First-principles data

Compound; Symmetry; System; Theory; Result
magnesium manganese tin oxide MgMn2SnO6; R3, No. 146; -; MACE-MPA-0 (machine-learned potential); "elastic modulus C44 52.97 GPa; ν_VRH 0.327; polycrystalline P-wave velocity 6.696 km s⁻¹; polycrystalline transverse sound velocity 3.396 km s⁻¹; elastic Debye temperature θD 505.9 K"
Ti4AlSiC2; P-6m2, No. 187; -; PET-OMat-S (machine-learned potential); "elastic modulus C44 116.1 GPa; ν_VRH 0.195; polycrystalline P-wave velocity 8.466 km s⁻¹; polycrystalline transverse sound velocity 5.210 km s⁻¹; elastic Debye temperature θD 719.2 K"
Mg2Hg2SSe3; P3m1, No. 156; in the Mg2Cd2SSe3 lattice; DFT (PBEsol); "elastic modulus C44 12.08 GPa; ν_VRH 0.383; polycrystalline P-wave velocity 3.592 km s⁻¹; polycrystalline transverse sound velocity 1.564 km s⁻¹; elastic Debye temperature θD 176.9 K"
intermetallic Cr6CoAl; P4/mmm, No. 123; -; SevenNet-l3i5 (machine-learned potential); "elastic modulus C44 6.42 GPa; ν_VRH 0.463; polycrystalline P-wave velocity 5.490 km s⁻¹; polycrystalline transverse sound velocity 1.443 km s⁻¹; elastic Debye temperature θD 212.8 K"
Cr4AgZnSe8; F-43m; -; DFT (PBEsol); "elastic modulus C44 22.83 GPa; maximum local spin moment 2.809 μ_B; ν_VRH 0.379; polycrystalline P-wave velocity 4.283 km s⁻¹; polycrystalline transverse sound velocity 1.891 km s⁻¹; elastic Debye temperature θD 232.5 K"
intermetallic La4Ga3; R-3, No. 148; -; PET-OMAD-S (machine-learned potential); "elastic modulus C44 13.30 GPa; ν_VRH 0.350; polycrystalline P-wave velocity 3.315 km s⁻¹; polycrystalline transverse sound velocity 1.591 km s⁻¹; elastic Debye temperature θD 179.8 K"
Ga5AsSb4; I-4; on the lattice of In5AsSb4; SevenNet-0+D3(BJ) (machine-learned potential); "elastic modulus C44 15.16 GPa; ν_VRH 0.103; polycrystalline P-wave velocity 2.663 km s⁻¹; polycrystalline transverse sound velocity 1.771 km s⁻¹; elastic Debye temperature θD 178.6 K"
Pt5LiAg2; I4/mmm; -; PET-MAD-S 1.6 (machine-learned potential); "elastic modulus C44 63.49 GPa; ν_VRH 0.351; polycrystalline P-wave velocity 3.726 km s⁻¹; polycrystalline transverse sound velocity 1.784 km s⁻¹; elastic Debye temperature θD 240.6 K"
intermetallic Sr2NiCu; P6_3/mmc, No. 194; -; MACE-MPA-0 (machine-learned potential); "elastic modulus C44 7.38 GPa; ν_VRH 0.289; polycrystalline P-wave velocity 3.298 km s⁻¹; polycrystalline transverse sound velocity 1.796 km s⁻¹; elastic Debye temperature θD 190.6 K"
α-GaAgO2; R-3m; -; SevenNet-l3i5 (machine-learned potential); "elastic modulus C44 15.86 GPa; ν_VRH 0.356"
intermetallic Ti5Mo4Ni; P4/mmm, No. 123; -; MACE-MPA-0 (machine-learned potential); "elastic modulus C44 8.13 GPa; ν_VRH 0.432; polycrystalline P-wave velocity 4.601 km s⁻¹; polycrystalline transverse sound velocity 1.593 km s⁻¹; elastic Debye temperature θD 216.3 K"
copper zinc hafnium sulfide Cu2ZnHfS4; P-42m, No. 111; -; PET-OMAD-S (machine-learned potential); "elastic modulus C44 23.64 GPa; ν_VRH 0.392; polycrystalline P-wave velocity 4.487 km s⁻¹; polycrystalline transverse sound velocity 1.888 km s⁻¹; elastic Debye temperature θD 237.4 K"
SbSeCl; P63mc; -; MACE-MPA-0+D3(BJ) (machine-learned potential); "elastic modulus C44 5.92 GPa; ν_VRH 0.304"
intermetallic MgZrIrIn; F-43m, No. 216; -; DFT (PBEsol); "elastic modulus C44 97.48 GPa; ν_VRH 0.335; polycrystalline P-wave velocity 4.612 km s⁻¹; polycrystalline transverse sound velocity 2.297 km s⁻¹; elastic Debye temperature θD 295.0 K"
ScHf3C2S2; P3m1, No. 156; -; MACE-MPA-0 (machine-learned potential); "elastic modulus C44 102.7 GPa; ν_VRH 0.224; polycrystalline P-wave velocity 5.773 km s⁻¹; polycrystalline transverse sound velocity 3.442 km s⁻¹; elastic Debye temperature θD 460.2 K"
MgSiB4; P6/mmm, No. 191; -; PET-MAD-S 1.6 (machine-learned potential); "elastic modulus C44 76.06 GPa; ν_VRH 0.184; polycrystalline P-wave velocity 10.73 km s⁻¹; polycrystalline transverse sound velocity 6.677 km s⁻¹; elastic Debye temperature θD 1058 K"
Mg4Mn3S6Se; R3m, No. 160; -; SevenNet-0 (machine-learned potential); "elastic modulus C44 16.42 GPa; ν_VRH 0.336; polycrystalline P-wave velocity 5.317 km s⁻¹; polycrystalline transverse sound velocity 2.644 km s⁻¹; elastic Debye temperature θD 309.5 K"
cadmium aluminum selenide Cd3Al2Se6; R3, No. 146; -; MACE-MPA-0 (machine-learned potential); "elastic modulus C44 13.06 GPa; ν_VRH 0.298; polycrystalline P-wave velocity 3.322 km s⁻¹; polycrystalline transverse sound velocity 1.782 km s⁻¹; elastic Debye temperature θD 193.2 K"
intermetallic TiNbNi2Cd2; P-3m1, No. 164; -; PET-OMat-S (machine-learned potential); "elastic modulus C44 34.60 GPa; ν_VRH 0.348; polycrystalline P-wave velocity 4.792 km s⁻¹; polycrystalline transverse sound velocity 2.315 km s⁻¹; elastic Debye temperature θD 309.1 K"
copper gallium scandium sulfide Cu2GaScS4; I-4, No. 82; -; MACE-MPA-0 (machine-learned potential); "elastic modulus C44 26.30 GPa; ν_VRH 0.369; polycrystalline P-wave velocity 4.988 km s⁻¹; polycrystalline transverse sound velocity 2.270 km s⁻¹; elastic Debye temperature θD 279.2 K"
strontium gold phosphide SrAuP; I-4m2, No. 119; -; HISS; "elastic modulus C44 28.05 GPa; ν_VRH 0.290; polycrystalline P-wave velocity 3.990 km s⁻¹; polycrystalline transverse sound velocity 2.171 km s⁻¹; elastic Debye temperature θD 252.8 K"
RhFeNi2O6; R3; R3 order with 50% unlike pairs; SevenNet-0 (machine-learned potential); "elastic modulus C44 55.31 GPa; maximum zone-centre phonon frequency ω_max of the modelled cell 523.0 1/cm; total energy with respect to the R3 configuration with 100% unlike-atom pairs 5.934 meV/atom; ν_VRH 0.319; polycrystalline P-wave velocity 5.650 km s⁻¹; polycrystalline transverse sound velocity 2.915 km s⁻¹"
intermetallic Y2Pt4ZnAl3; P-4m2, No. 115; -; SevenNet-0 (machine-learned potential); "elastic modulus C44 22.06 GPa; ν_VRH 0.440"
Zn3Hg2Se5; R3m; -; Stillinger-Weber (force field); "elastic modulus C44 19.19 GPa; ν_VRH 0.325; polycrystalline P-wave velocity 3.732 km s⁻¹; polycrystalline transverse sound velocity 1.901 km s⁻¹; elastic Debye temperature θD 217.5 K"